Simulation summary

Sr2NiSe3O9 [No. 2] / r2SCAN+U / mean free path at which the normalized cumulative κph reaches 0.5 at 300 K in r²SCAN+U BTE calculations: 16.0 nm / 4-phonon to total scattering rate ratio τ_4ph⁻¹/τ_tot⁻¹ for heat-carrying modes (phonon BTE, r2SCAN+U, 300 K): 17.1 %
ErFe4Al8 [I4/mmm] / r²SCAN / bulk modulus K: 121 GPa
Sr2Zn(OH)6 [P21/c] / HSE06 / calculated Eg (direct): 5.54 eV
FeSi-type ruthenium monosilicide [No. 198] / HSE06 / HSE06 Fermi surface complexity factor for electrons: 21.5 / smallest principal electron effective mass (HSE06): 1.66 m0 / effective mass m* of electrons along the axis of largest mass from the HSE06 hybrid functional: 1.66 m0 / minimum same-k energy spacing from the lowest conduction band to the next near the conduction band minimum in HSE06: 0.05 eV / assured Fermi surface complexity factor for electrons from HSE06: 16.6 / assured DOS mass md* for electrons from HSE06: 9.83 m0
Zr4BN [No. 74] / r²SCAN / electrical resistivity due to phonon scattering at 300 K in the direction of highest conductivity (r²SCAN plus any spin-orbit coupling correction): 27.42 uOhm cm
yttrium nickel iridium silicide (YNiIr2Si2) [No. 74] / r2SCAN, from the optical spectrum / plasma frequency ωp of the free electrons: 2.92 eV
CuAl2-type NiTa2(211) surface, no spin / r²SCAN / surface energy per unit area: 2.78 J/m^2
TiTa2Mo [Immm] / r²SCAN / magnetic moment: 0.00 μB/atom
Ruddlesden–Popper Sn2Sr3O7 [No. 36] / r²SCAN / density ρ: 5.96 g/cm³ / formation energy ΔEcp relative to the most competing phases: 0 meV per atom / cohesive energy (E_coh): 5.20 eV/atom
rubidium copper antimonide (Rb2CuSb) [No. 63] / r²SCAN / ΔEf: -0.39 eV/atom
Mo3Zr3P2N [No. 189] / r²SCAN / density ρ: 7.86 g/cm³ / formation energy ΔEcp relative to the most competing phases: 391 meV per atom / cohesive energy (E_coh): 5.82 eV/atom / Fermi-level density of states: 0.38 per eV per atom
Zn2AgBO4 [No. 121] / r2SCANh / calculated Eg (direct): 2.78 eV / density ρ: 6.31 g/cm³ / formation energy ΔEcp relative to the most competing phases: 43 meV per atom
Sc-Pt-In compound Sc4Pt2In5 [No. 10] / r²SCAN / ΔEf: -0.80 eV/atom
telluropalladinite (Pd9Te4) / r2SCAN, for the best-conducting or the mean polarisation (remark: above a zero of ε1 at 4.89 eV that is too damped to count) / lowest plasmon energy ħω_p (highest-conductivity or averaged polarization): 16.20 eV
silver indium gallium sulfide (Ag2InGaS4) [No. 82] / r2SCANh / ion-clamped dielectric constant: 5.87 / lowest zone-centre optical mode frequency: 34 cm^-1 / highest zone-centre phonon wavenumber with the longitudinal-optical (LO) correction: 376 cm^-1
samarium iron germanide (SmFe2Ge2) [No. 139] / r2SCAN, at 300 K with vibrations / equilibrium volume at 300 K (r2SCAN + phonons): 17.39 Å³/atom